First-principles data

## a C dangling bond (backed by three Si) near the interface of SiO2 on the polar faces of 4H-SiC (model 4), 1.0 Å into the 4H-SiC from interface 2, the C face, (000-1), of 4H-SiC against SiO2
HSE06 results
remark: one site in one model; this method missed its lab check
isotropic C-13 hyperfine coupling of the atom with the most spin (charge state 0): 107.8 MHz